formula, system, method, Hf effective coordination number, average bond length of Hf [Å], Zr effective coordination number, average bond length of Zr [Å], O effective coordination number, average bond length of O [Å]
antipolar orthorhombic Hf₀.₅Zr₀.₅O₂ (Pbca) with 3.12% N substitution on the anion sublattice and 1.56% compensating vacancies on the O sublattice, "coherent with the (111) plane of the polar phase at +2% biaxial strain, in its own most stable orientation, one SQS supercell (Hf₁₆Zr₁₆O₆₁N₂)", r2SCAN+rVV10, 6.7, 2.148, 6.7, 2.164, 3.4, 2.155